DFT results

Task: estimate the r²SCAN with HSE06 band edges result for a K self-interstitial (K(i)) in K3(CO3)F (R-3c, no. 167) (remark: further charges may be stable).
Answer: emission width at 300 K (hole capture at charge 0) 1.05 eV